Simulation summary

Calculations on RuCoPtAg in Pmmm (at 4.5 GPa) with r²SCAN yield a magnetic moment of 1.1 μB/atom.

With HSE06+D3(BJ), we obtain for LaLuTa2S8 in Cm a calculated band gap of 1.2 eV.